- reaction Ru(dmbd)(CO)3* + O* → Ru(dmbd)(CO)2* + CO2* on Ru(0001) precovered with 7.5 O per nm², 1.59 nm² cell, dmbd: 2,3-dimethylbutadiene: optB88-vdW//rev-vdW-DF2 (remark: the same calculation in rev-vdW-DF2 missed its lab check on clean surfaces' barriers; an adsorbed state may be short-lived; the barrier may be too high, as the path starts above the reactants' lowest state; only an estimate, as no saddle converged) transition-state energy relative to the separately adsorbed reactants 2.89 eV
- reaction MoH2Cp2* + H* → MoHCp2* + H2* on Mo(110) precovered with 11.4 H per nm², cell cross-section 1.75 nm^2: r²SCAN+rVV10//rev-vdW-DF2 (remark: the same calculation in rev-vdW-DF2 missed its lab check on clean surfaces' barriers; an adsorbed state may be short-lived; the barrier may be far too high, as the path may not begin at the reactant's lowest pose) transition-state energy relative to the separately adsorbed reactants 3.37 eV